When initially bare wurtzite ZnO(10-10) with 1.5 × 10¹⁴ O cm⁻² each replaced by 2 Cl (surface area of 1.34 nm² per cell) is calculated with r2SCAN+rVV10, the mean Bader charge (added Cl bonded to 2 Zn) is -0.60 e and the mean Cl-Zn bond length (added Cl bonded to 2 Zn) is 2.336 Å.
We ran r2SCAN+rVV10 on S-substituted monoclinic HfO2(-111) (3.1 O/nm² replaced, initially bare surface) (surface area of 1.31 nm² per cell) and found that its mean Bader charge (added S bonded to 3 Hf) is -1.21 e and its mean S-Hf bond length (added S bonded to 3 Hf) is 2.588 Å.
We ran r2SCAN+rVV10 on Si0.5Ge0.5(100), with OH on each dimer's Si and H on its Ge, on alternate sides of the row, after replacing 3.3 OH per nm² by Cl (surface area of 1.23 nm² per cell) (remark: one random arrangement of the alloy) and found that its mean Bader charge (added Cl bonded to 1 Si) is -0.78 e and its mean Cl-Si bond length (added Cl bonded to 1 Si) is 2.075 Å.
We ran r2SCAN+rVV10 on restructured a-SiO2 terminated by free OH after adsorption of 2.8 HF molecules per nm² (surface area of 1.45 nm² per cell) (remark: a rebuilt layer, which a real surface needn't reach; one patch of a glass that a learned potential made) and found that its mean Bader charge (added H bonded to 1 O) is 0.64 e and its mean H-O bond length (added H bonded to 1 O) is 0.965 Å.
When hydroxylated β-Ga2O3(010) (initially 5.8 terminal and 5.8 bridging OH/nm²) with 8.7 OH/nm² replaced by Cl (surface area of 1.37 nm² per cell) is calculated with r2SCAN+rVV10 (remark: a rebuilt layer, which a real surface needn't reach), the mean Bader charge (added Cl bonded to 1 Ga) is -0.58 e and the mean Cl-Ga bond length (added Cl bonded to 1 Ga) is 2.142 Å.
We ran r2SCAN+rVV10 on F-adsorbed AlN(10-10) (θ = 6.5 F/nm², initially adsorbate-free surface) (surface area of 0.93 nm² per cell) (remark: a rebuilt layer, which a real surface needn't reach) and found that its mean Bader charge (added F bonded to 1 Al) is -0.89 e and its mean F-Al bond length (added F bonded to 1 Al) is 1.672 Å.
We ran r2SCAN+rVV10 on HF/hydroxylated m-ZrO2(-111), θ(HF) = 0.8 nm⁻², bridging OH before adsorption 4.5 nm⁻² (surface area of 1.33 nm² per cell) (remark: a rebuilt layer, which a real surface needn't reach) and found that its mean Bader charge (added F bonded to 1 Zr) is -0.78 e and its mean F-Zr bond length (added F bonded to 1 Zr) is 2.034 Å.
When an otherwise bare anatase TiO2(101) slab carrying 5.2 adsorbed HF per nm² (surface area of 1.16 nm² per cell) is calculated with r2SCAN+rVV10, the mean Bader charge (added F bonded to 1 Ti) is -0.64 e and the mean F-Ti bond length (added F bonded to 1 Ti) is 1.794 Å.
We ran r2SCAN+rVV10 on hydroxylated α-Al2O3(0001), with 15.3 bridging OH per nm², after adsorbing 4.4 HF per nm² (1.37 nm² cell) (remark: a rebuilt layer, which a real surface needn't reach) and found that its mean Bader charge (added H bonded to 1 O) is 0.61 e and its mean H-O bond length (added H bonded to 1 O) is 0.969 Å.
We ran r2SCAN+rVV10 on initially bare Al(110), after adsorbing 8.9 N per nm² (0.90 nm² cell) (remark: a rebuilt layer, which a real surface needn't reach) and found that its mean Bader charge (added N bonded to 4 Al, with at least one of those over 0.6 Å above it) is -2.59 e and its mean N-Al bond length (added N bonded to 4 Al, with at least one of those over 0.6 Å above it) is 1.925 Å.
When Cl-covered Mo(100) at a coverage of 1.3 Cl atoms/nm², starting from the clean surface (surface area of 0.79 nm² per cell) is calculated with r2SCAN+rVV10 (remark: a rebuilt layer, which a real surface needn't reach; r2SCAN+rVV10's magnetism here may be an artefact), the mean Bader charge (added Cl bonded to 2 Mo) is -0.66 e and the mean Cl-Mo bond length (added Cl bonded to 2 Mo) is 2.495 Å.
When Br-adsorbed Ge(100) (θ = 12.5 Br/nm², clean starting surface: p(2×2), buckled dimers) (surface area of 1.28 nm² per cell) is calculated with r2SCAN+rVV10 (remark: a rebuilt layer, which a real surface needn't reach), the mean Bader charge (added Br bonded to 1 Ge) is -0.43 e and the mean Br-Ge bond length (added Br bonded to 1 Ge) is 2.329 Å.
We ran r2SCAN+rVV10 on the surface obtained by adsorbing 1.7 HBr per nm² on bare a-InGaZnO4 (surface area of 1.16 nm² per cell) (remark: a rebuilt layer, which a real surface needn't reach; one patch of a glass that a learned potential made) and found that its mean Bader charge (added H bonded to 1 O) is 0.60 e and its mean H-O bond length (added H bonded to 1 O) is 0.972 Å.
When HF-adsorbed GaAs(110) (surface density 2.2 HF nm⁻², no preadsorbed species) (surface area of 1.35 nm² per cell) is calculated with r2SCAN+rVV10, the mean Bader charge (added F bonded to 1 Ga) is -0.75 e and the mean F-Ga bond length (added F bonded to 1 Ga) is 1.777 Å.
We ran r2SCAN+rVV10 on the (111) surface of cubic bixbyite Y2O3, initially clean, following adsorption of 9.3 HF nm⁻² (surface area of 1.94 nm² per cell) (remark: a rebuilt layer, which a real surface needn't reach) and found that its mean Bader charge (added H bonded to 1 O) is 0.61 e and its mean H-O bond length (added H bonded to 1 O) is 0.973 Å.
When initially bare CoSi2(111), ending in a Si-Co-Si trilayer, after adsorbing 0.9 H per nm² (surface area of 1.10 nm² per cell) is calculated with r2SCAN+rVV10, the mean Bader charge (added H bonded to 1 Co and 1 Si) is -0.45 e, the mean H-Co bond length (added H bonded to 1 Co and 1 Si) is 1.595 Å and the mean H-Si bond length (added H bonded to 1 Co and 1 Si) is 1.716 Å.